DFT results

Q: What does PBEsol give for a perovskite SrTiO3/LaScO3 (111) superlattice (1 then 1 cation planes per repeat, zero-stress cell, Pc (No. 7)) (remark: not checked against measurements)?
A: The computed energy band gap is 3.0 eV.

Q: What does r2SCAN give for polar orthorhombic (Pca21) ZrO2 with Be on 3.12% of the cation sites and compensating vacancies on 1.56% of the O sites (zero pressure, one Zr31BeO63 SQS) (remark: not checked against measurements)?
A: The computed energy band gap (counting any defect levels) is 4.1 eV.

Q: What does r2SCAN give for ferroelectric orthorhombic (Pca2_1) HfO2 with 3.12% uncompensated oxygen vacancies (per O site) ((111) epilayer, biaxial strain ε∥ = 0%, cell contents Hf32O62) (remark: not checked against measurements)?
A: The computed energy band gap (counting any defect levels) is 1.6 eV.

Q: What does r2SCAN+rVV10 give for the 180° domain wall on (010) in polar orthorhombic (Pca21) Hf0.5Zr0.5O2 (with the tetragonal pattern kept and the polar layers shifted by half a cell, cations ordered in planes that alternate along c, at -2% biaxial strain across the polar axis) (remark: not checked against measurements)?
A: The computed energy band gap (of a single domain, on the supercell's k-mesh) is 4.5 eV, the computed energy band gap (with the walls, on the supercell's k-mesh) is 4.5 eV, the VBM energy measured from the VBM of a single domain is 0.07 eV and the CBM shift with respect to the single domain is 0.01 eV.

Q: What does PBEsol give for tetragonal (P42/nmc) Hf0.5Zr0.5O2 with Sc on 6.25% of the cation sites and compensating vacancies on 1.56% of the O sites (stress-free, one quasi-random Hf15Zr15Sc2O63 cell) (remark: not checked against measurements)?
A: The computed energy band gap (counting any defect levels) is 4.1 eV.

Task: estimate the r2SCAN+rVV10 result for the (31-40)-plane 180° domain wall of wz-ZnS (at -4% biaxial strain transverse to the polar axis, IDB* domain wall, kink-to-kink distance 3½ cells, step carried by the kinks already present) (remark: not checked against measurements; small changes of the gap are unreliable).
Answer: computed energy band gap (of a single domain, on the supercell's k-mesh) 2.7 eV, computed energy band gap (with the walls, on the supercell's k-mesh) 2.7 eV, VBM energy measured from the VBM of a single domain 0.01 eV and CBM shift with respect to the single domain 0.08 eV

Task: estimate the HSE06 on r2SCAN+rVV10 geometries result for 12.5% Ce-substituted polar orthorhombic HfO2 (space group Pca21), clustered dopant configuration (Hf28Ce4O64 periodic cell, no epitaxial constraint, relaxed lattice) (remark: not checked against measurements).
Answer: computed energy band gap (counting any defect levels) 3.9 eV

Q: What does HSE06 on r2SCAN+rVV10 geometries give for wurtzite-type AlN with yttrium substituted on 33.3% of the cation sites ((0001) film, biaxial strain ε = +3%, one quasi-random cation arrangement in an Al32Y16N48 cell) (remark: this method missed its lab check)?
A: The computed energy band gap (counting any defect levels) is 3.7 eV.

Task: estimate the r2SCAN+rVV10 result for monoclinic HfO2 (P21/c) with uncompensated O vacancies on 1.56% of O sites (lattice-matched to the (001) plane of the polar phase at 0% biaxial strain, in its own lowest-energy orientation, Hf32O63 supercell) (remark: not checked against measurements).
Answer: computed energy band gap (counting any defect levels) 2.0 eV

Q: What does LDA give for La-doped monoclinic ZrO2 (P21/c) with La on 6.25% of cation sites and charge-compensating vacancies on 1.56% of O sites (epitaxial constraint: polar phase (111), biaxial strain +3%, orientation of lowest energy for this phase, 1 SQS, Zr30La2O63) (remark: not checked against measurements)?
A: The computed energy band gap (counting any defect levels) is 3.5 eV.

Q: What does HSE06 on r2SCAN+rVV10 geometries give for wurtzite Al0.75Sc0.25N with Ga on 16.7% of the cation sites ((0001) film at +2% biaxial strain, one quasi-random Al28Sc12Ga8N48 cell) (remark: this method missed its lab check)?
A: The computed energy band gap (counting any defect levels) is 4.4 eV.

Task: estimate the HSE06 on r2SCAN+rVV10 geometries result for layered hexagonal GaN alloyed with Zn and Zr (8.33% and 8.33% of the cation sublattice, respectively), flat layers imposed (zero pressure, one Ga40Zn4Zr4N48 SQS) (remark: this method missed its lab check).
Answer: computed energy band gap (counting any defect levels) 2.5 eV

Task: estimate the HSE06 on r2SCAN+rVV10 geometries result for polar orthorhombic (Pca21) ZrO2 with Mg on 3.12% of the cation sites and compensating vacancies on 1.56% of the O sites ((111) film biaxially strained by +2%, one Zr31MgO63 SQS, P reversal in 32 f.u., lowest path found, path unconstrained).
Answer: computed energy band gap (at the transition state) 5.5 eV

Q: What does rev-vdW-DF2 with spin-orbit coupling give for a 5-layer stack of BN in Ab Ca Ac Ba Ab stacking (sites labeled bottom to top, uppercase for anions and lowercase for cations) (remark: not checked against measurements)?
A: The computed energy band gap is 4.1 eV.

Q: What does HSE06 on r2SCAN+rVV10 geometries give for the (31-40)-plane 180° domain wall of wz-ZnO (at +1% biaxial strain transverse to the polar axis, IDB* domain wall, kink-to-kink distance 3½ cells, step carried by the kinks already present) (remark: not checked against measurements; small changes of the gap are unreliable)?
A: The computed energy band gap (of a single domain, on the supercell's k-mesh) is 2.5 eV, the computed energy band gap (with the walls, on the supercell's k-mesh) is 2.5 eV, the VBM energy measured from the VBM of a single domain is 0.02 eV and the CBM shift with respect to the single domain is 0.02 eV.

Q: What does r2SCAN+rVV10 give for charge-compensated Sr-doped tetragonal Hf0.5Zr0.5O2 (P42/nmc) with Sr on 3.12% of cation sites and vacancies on 1.56% of O sites (epitaxial constraint: polar phase (001), biaxial strain -3%, orientation of lowest energy for this phase, 1 SQS, Zr16Hf15SrO63) (remark: not checked against measurements)?
A: The computed energy band gap (counting any defect levels) is 4.5 eV.

Task: estimate the HSE06 on r2SCAN+rVV10 geometries result for the 180° domain wall on (010) in polar orthorhombic (Pca21) HfO2 (tetragonal pattern retained, half-cell shift of the polar layers, εa = 0% and εb = -3% normal to the polar axis) (remark: not checked against measurements).
Answer: computed energy band gap (of a single domain, on the supercell's k-mesh) 6.1 eV, computed energy band gap (with the walls, on the supercell's k-mesh) 6.0 eV, VBM energy measured from the VBM of a single domain 0.08 eV and CBM shift with respect to the single domain 0.02 eV

Q: What does HSE06 on r2SCAN+rVV10 geometries give for wurtzite AlN alloyed with Mg and Hf at 8.33% and 8.33% of the cation sites, respectively ((0001) film, biaxial strain ε = +2%, one quasi-random cation arrangement in an Al40Mg4Hf4N48 cell) (remark: this method missed its lab check)?
A: The computed energy band gap (counting any defect levels) is 3.9 eV.

Q: What does optB86b-vdW give for a 5-layer stack of WSe2 in AbA BcB CaC BcB CbC stacking (sites labeled bottom to top, uppercase for anions and lowercase for cations) (remark: not checked against measurements)?
A: The computed energy band gap is 1.1 eV.

Task: estimate the HSE06 on r2SCAN+rVV10 geometries result for wurtzite-type ZnO with magnesium substituted on 16.7% of the cation sites ((0001) film, biaxial strain ε = +3%, one quasi-random cation arrangement in a Zn40Mg8O48 cell) (remark: this method missed its lab check).
Answer: computed energy band gap (counting any defect levels) 3.0 eV

Task: estimate the HSE06 on r2SCAN+rVV10 geometries result for P21/c-ZrO2 (coherent with the (101) plane of the polar phase at -2% biaxial strain, in its own most stable orientation) (remark: not checked against measurements; the monoclinic phase is strongly distorted).
Answer: computed energy band gap 5.9 eV

Task: estimate the HSE06 on r2SCAN+rVV10 geometries result for polar orthorhombic (Pca21) HfO2 with Gd on 6.25% of the cation sites and Ta on 6.25% of the cation sites (stress-free, one quasi-random Hf28Gd2Ta2O64 cell, uniform polarization reversal through the tetragonal structure) (remark: 4f levels left out).
Answer: computed energy band gap (at the transition state) 5.5 eV

Task: estimate the HSE06 on r2SCAN+rVV10 geometries result for tetragonal (P42/nmc) HfO2 with Ni on 9.38% of the cation sites and compensating vacancies on 4.69% of the O sites (stress-free, one quasi-random Hf29Ni3O61 cell) (remark: not checked against measurements; the tetragonal cell is distorted, and is tetragonal only on average).
Answer: computed energy band gap (counting any defect levels) 4.6 eV

Q: What does r2SCAN+rVV10 give for the (11-20)-plane 180° domain wall of wz-CdS ((11-20) armchair IDB, εxx = εyy = +3% with z ∥ c) (remark: not checked against measurements; small changes of the gap are unreliable)?
A: The computed energy band gap (of a single domain, on the supercell's k-mesh) is 1.5 eV, the computed energy band gap (with the walls, on the supercell's k-mesh) is 1.5 eV, the VBM energy measured from the VBM of a single domain is 0.01 eV and the CBM shift with respect to the single domain is 0.02 eV.

Q: What does HSE06 on r2SCAN+rVV10 geometries give for polar orthorhombic (Pca21) Hf0.5Zr0.5O2 with Sc on 6.25% of the cation sites and compensating vacancies on 1.56% of the O sites (ε = -1% (biaxial), (111) film, Hf15Zr15Sc2O63 SQS supercell, uniform P reversal, oxygen moving across the cation planes via a Pbcm structure)?
A: The computed energy band gap (at the transition state) is 4.9 eV.

Task: estimate the PBEsol result for calcium-doped HfO2, antipolar orthorhombic phase (Pbca), 3.12% of cation sites doped, 1.56% of oxygen sites vacant as compensation (epitaxial constraint: polar phase (111), biaxial strain -1%, orientation of lowest energy for this phase, 1 SQS, Hf31CaO63) (remark: not checked against measurements).
Answer: computed energy band gap (counting any defect levels) 3.9 eV

Q: What does HSE06 on r2SCAN+rVV10 geometries give for wurtzite AlN alloyed with Mg and Si at 4.17% and 4.17% of the cation sites, respectively (zero pressure, one Al44Mg2Si2N48 SQS) (remark: this method missed its lab check)?
A: The computed energy band gap (counting any defect levels) is 5.4 eV.

Task: estimate the HSE06 result for the polar Pca2₁ phase of Hf0.5Zr0.5O2 with 3.12 cat.% In and 3.12 cat.% Ta (zero pressure, one Hf15Zr15InTaO64 SQS) (remark: not checked against measurements).
Answer: computed energy band gap (counting any defect levels) 5.4 eV

Task: estimate the HSE06 on r2SCAN+rVV10 geometries result for Y-doped monoclinic Hf0.5Zr0.5O2 (P21/c) with Y on 6.25% of cation sites and charge-compensating vacancies on 1.56% of O sites (epitaxial constraint: polar phase (001), biaxial strain +3%, orientation of lowest energy for this phase, 1 SQS, Hf15Zr15Y2O63) (remark: not checked against measurements).
Answer: computed energy band gap (counting any defect levels) 5.3 eV

Q: What does HSE06 on r2SCAN+rVV10 geometries give for polar orthorhombic (Pca21) Hf0.5Zr0.5O2 ((111) film, biaxial strain ε = +2%, one quasi-random cation arrangement in a Hf16Zr16O64 cell) (remark: not checked against measurements)?
A: The computed energy band gap is 5.7 eV.

Q: What does PBEsol give for polar orthorhombic (space group No. 29, Pca2_1) Hf0.5Zr0.5O2 containing W on 6.25% of cation sites and compensating cation-site vacancies on 3.12% of cation sites (zero pressure, one Zr15Hf14W2O64 SQS) (remark: not checked against measurements)?
A: The computed energy band gap (counting any defect levels) is 2.5 eV.

Q: What does HSE06 on r2SCAN+rVV10 geometries give for gadolinium-doped Hf0.5Zr0.5O2, antipolar orthorhombic phase (Pbca), 6.25% of cation sites doped, 1.56% of oxygen sites vacant as compensation (epitaxial constraint: polar phase (111), biaxial strain -2%, orientation of lowest energy for this phase, 1 SQS, Hf15Zr15Gd2O63) (remark: not checked against measurements; 4f levels left out)?
A: The computed energy band gap (counting any defect levels) is 4.9 eV.